{"formula": "A15 V3Ge", "sg": "Pm-3n", "case": "substitutional Si on the vanadium site (Si(V)), 1 in 24", "xc": "r²SCAN", "cell length a [angstrom]": 4.735, "avg. dopant–NN distance (14 neighbors) [angstrom]": 2.779, "ΔV_atom/V_atom [%]": -0.050}